First-principles data

dimolybdenum nitride (Mo₂N) (space group No. 59) was studied in DFT (PBEsol), where its ΔHf equals -0.42 eV/atom. Experiment gives Mo2N (phase not stated) a formation enthalpy of -19.5 kcal/mol (298.15 K, combustion calorimetry).
Within DFT (PBEsol), magnesium mercury sulfide (MgHg₂S₃) (space group No. 44) is found to have an electron effective mass m* of 0.08 mₑ.
Within vdW-DF, Pd3TeSe (space group R3) is found to have a near-Fermi-level density of states (DOS, window half-width ≈ 0.4 eV) of 0.501 states/eV per atom and an enthalpy of mixing ΔH_mix from the R32 end members Pd₃Te₂ and Pd₃Se₂ of -4.486 meV per atom.
niobium zirconium carbide (Nb₂ZrC₃) (space group No. 71) was studied in DFT (LDA) (remark: doubtful: it includes the strain energy of another functional's geometry), where its ΔHf equals -0.73 eV/atom.
Zr3HfAl8 (space group P3m1) was studied in hybrid DFT (HSE06), where its near-Fermi-level density of states (DOS, window half-width ≈ 0.4 eV) equals 0.263 states/eV per atom.
Within DSH, Mg2YSbO6 (space group R-3) (on the lattice of Mg2BiSbO6) is found to have a calculated lowest direct band-gap energy E_dir of 7.041 eV.
cobalt tantalum oxide (CoTaO₃) (space group No. 148) was studied in DFT (LDA), where its largest on-site spin moment equals 1.904 μB.
Within DFT (r2SCAN), Mg3Sc3Rh2 (space group P-62m) is found to have a ρab (phonon-limited, 300 K) of 34.99 μΩ·cm, a phonon-limited resistivity along the c axis at 300 K of 39.82 μΩ·cm, an electron-phonon mass enhancement parameter λ of 0.421 and an electronic mean free path ℓ at 300 K of 5.887 nm.
Zr2Co (space group I4/mcm) was studied in HISS+SOC, where its near-Fermi-level density of states (DOS, window half-width ≈ 0.2 eV) equals 0.715 states/eV per atom.
Within PET-MAD-S 1.6 (machine-learned potential), hafnium niobium vanadium carbide (HfNb₂VC₄) (space group No. 123) is found to have a minimum optical phonon frequency ω_min at the Γ point (imaginary modes negative) of 141.2 1/cm.
CsBrCl2 (space group P63/mmc) was studied in PBEsol+D4, where its ΔHf equals -1.24 eV/atom.
HgGa₄P₄Te (space group No. 160) was studied in OFR2, where its near-Fermi-level density of states (DOS, window half-width ≈ 0.2 eV) equals 0.056 states/eV per atom.
Within DFT (r2SCAN), K2SnSe3 (space group P-1) (-1% biaxial strain in the (001) plane) is found to have a minimum optical phonon frequency ω_min at the Γ point (imaginary modes negative) of 36.90 1/cm, an average electronic part of the relative permittivity of 4.200 and a direction-averaged n(0) of 2.050.
Within DFT (PBEsol), Ta₂NbW₃ intermetallic (space group No. 123) is found to have a near-Fermi-level density of states (DOS, window half-width ≈ 0.4 eV) of 0.722 states/eV per atom and a maximum phonon frequency at Γ (simulation cell) of 247.8 1/cm.
Within rVV10, Sn₂PtSeS₅ (space group No. 8) is found to have a bulk modulus B0 of 37 GPa.
Within DFT (r2SCAN), BaSrCu intermetallic (space group No. 107) is found to have a near-Fermi-level density of states (DOS, window half-width ≈ 0.2 eV) of 0.992 states/eV per atom, a ⟨vF⟩ of 3.616 10⁵ m/s, a Drude plasma energy ħω_p averaged over directions of 3.427 eV, an unscreened plasma energy in the basal plane of 3.451 eV, a bare c-axis plasma frequency ωp,c of 3.378 eV and a direction-averaged ρλ of 17.96 10⁻¹⁶ Ω m².
magnesium hafnium antimonide (MgHfSb) (space group No. 129) was studied in DFT (r2SCAN), where its ΔHf equals -0.52 eV/atom.
TiAg intermetallic (space group No. 51) (+1.2% (010) biaxial strain) was studied in DFT (PBEsol) (remark: without LO-TO splitting), where its highest optical phonon frequency at Γ equals 221 1/cm.
Pt7Ni2 (space group P-31m) (+0.8% biaxial strain in the (11-20) plane) was studied in SevenNet-0 (machine-learned potential), where its strain energy per atom equals 1.564 meV per atom and its average in-plane normal stress (+ tensile, − compressive) equals 2.062 GPa.
Within DFT (PBEsol), PbNbNO2 (space group I4cm) (remark: doubtful) is found to have an electron effective mass m* of 0.60 mₑ.
Within r2SCAN+D3(BJ), SICl (space group No. 1) is found to have a calculated band gap Eg of 1.54 eV.
Be₃Zn₃Te₄Se₂ (space group No. 1) was studied in DFT (r2SCAN), where its average electronic part of the relative permittivity equals 6.956 and its direction-averaged n(0) equals 2.638.
B2PAs (space group P-4m2) (-3.6% uniaxial strain along [100]) was studied in PBEsol on HSE06 bands + SOC (remark: doubtful), where its mean mobility of electrons over crystal directions at 300 K equals 848.1 cm2/V·s, its longitudinal electron mobility (parallel to stress, 300 K) equals 571.7 cm2/V·s, its μn (⊥ stress, avg., 300 K) equals 986.4 cm2/V·s, its orientation-averaged mobility of holes at 300 K equals 3141 cm2/V·s, its longitudinal hole mobility μh (along the stress, T = 300 K) equals 5691 cm2/V·s and its μp (⊥ stress, avg., 300 K) equals 1867 cm2/V·s.
barium lanthanum oxide (Ba₃La₄O₉) (space group No. 146) was studied in DFT (PBEsol), where its electron effective mass m* equals 0.57 mₑ.